Computed values

| Formula | Space group | Case | Theory | Remark | Result | experiment |
|---|---|---|---|---|---|---|
| MgPb | P4/mmm | (110) surface, 15.7 Å film | LDA | - | density of electronic states g(E) within roughly 0.2 eV on either side of the Fermi level 0.443 states/eV per atom | - |
| TiHfN | Pmn2_1, No. 31 | (110) slab, 8.0 Å film | GGA-PBEsol | - | surface formation energy 2.68 J/m^2 | - |
| PbGeSi4 | P3m1, No. 156 | (11-20) slab, 6.1 Å film | GGA-PBE | - | density of electronic states g(E) within roughly 0.2 eV on either side of the Fermi level 0.298 states/eV per atom | - |
| WMoTe4 | P-1, No. 2 | neutral Mo vacancy, 24-atom cell, from the pure elements | r²SCAN | doubtful: it includes the strain energy of another functional's geometry | E_form 3.31 eV | - |
| NbMnAs2 | P-3m1, No. 164 | - | GGA-PBEsol | - | total magnetic moment per atom 0.54 μB/atom | - |
| Ba3Sr | Fm-3m | (110) surface, 3.4 Å film | GGA-PBE | - | electron work function 2.36 eV | - |
| Nb4C3N | Fmm2, No. 42 | neutral N on the C site (site 1 of 2), 24-atom cell | GGA-PBE | - | density of electronic states g(E) within roughly 0.4 eV on either side of the Fermi level 0.614 states/eV per atom | - |
| w-BN | - | - | HSE06@PBE | - | calculated E_g 6.57 eV | BN (phase not stated): band gap 6.4 eV (300 K, indirect) |
| SnPbLa6 | P4/mmm, No. 123 | - | PET-MAD-S 1.6 (machine-learned potential) | - | formation enthalpy -0.49 eV/atom | - |
| ScHoSb2 | R-3m, No. 166 | - | MACE-MPA-0 (machine-learned potential) | - | mean atomic volume 27.4 Å³ per atom | - |
| CoNiSi4 | R-3m | - | GGA-PBE | - | unit cell dimension a 3.804 Å; lattice parameter c 18.66 Å; D_calc 4.899 g/cm^3; average nearest-neighbor distance 2.311 Å; shortest interatomic contact 2.295 Å | - |
| Co3Fe3Mn2 | R-3m, No. 166 | - | GGA-PBEsol | - | mean atomic volume 11.0 Å³ per atom | - |
| ZrHfBa2O6 | P4/mmm, No. 123 | Sc replacing Hf, 1 in 4 | PET-OMat-S (machine-learned potential) | - | energy of substitution 2.23 eV | - |
| SnNbSe4 | P2/m, No. 10 | - | PBE+D3(BJ) | - | mean atomic volume 23.8 Å³ per atom | - |
| AgAlTe2 | I-42d | - | GGA-PBE | - | calculated maximum gap around the Fermi energy 1.044 eV; calculated energy gap between occupied and unoccupied states 1.044 eV | band gap 2.27 eV (chalcopyrite, 300 K) |
| NiGe | - | slab cut parallel to the (001) plane, about 9 Å thick, with Si for the outermost Ge | GGA-PBEsol | - | average nearest-neighbor distance 2.287 Å; out-of-plane distance between the outermost atoms 6.725 Å; nearest-neighbor distance between a substituted site and the rest of the film 2.211 Å | - |